DFT-r2SCAN gives ScLa3Ge3 [R3c] a ΔHf of -0.90 eV atom⁻¹.
DFT-r2SCAN predicts that WAl2N4 [I-42d] has a ΔHf of -1.03 eV atom⁻¹.
DFT-r2SCAN predicts that CrVTi5Sb [Pmm2] has a ΔHf of -0.14 eV atom⁻¹.
r2SCAN+rVV10 gives SiN2O7 [P-1] a ΔHf of -1.04 eV atom⁻¹.
DFT-r2SCAN predicts that RbLiC2 [P4/nmm] has a ΔHf of 0.06 eV atom⁻¹.
r2SCAN+D4 predicts that Sb4As2Te3 [P-3m1] has a ΔHf of -0.03 eV atom⁻¹.
r2SCAN+rVV10 predicts that Zn2C [Pn-3m] has a ΔHf of 0.57 eV atom⁻¹.
DFT-r2SCAN predicts that Ti2C [Fd-3m] has a ΔHf of -0.75 eV atom⁻¹.
r2SCAN+rVV10 gives TaSnGaO6 [P-1] a ΔHf of -2.47 eV atom⁻¹.
r2SCAN+rVV10 gives AuSn2SiAs3 [P-1] a ΔHf of 0.02 eV atom⁻¹.
DFT-PBEsol predicts that AlPa2C2 [I4/mmm] has a ΔHf of -0.42 eV atom⁻¹.
r2SCAN+U gives Ni3Fe6TeO15 [R3c] a ΔHf of -1.51 eV atom⁻¹.
DFT-r2SCAN gives CaRuO5 [P21/c] a ΔHf of -1.50 eV atom⁻¹.
DFT-r2SCAN gives MoSc3N4 [P2/c] a ΔHf of -1.78 eV atom⁻¹.
DFT-HSE06 gives Rh4Ga2FeMnO12 [P-6m2] a ΔHf of -1.39 eV atom⁻¹.
DFT-r2SCAN predicts that AgBa [Pm-3m] has a ΔHf of -0.23 eV atom⁻¹.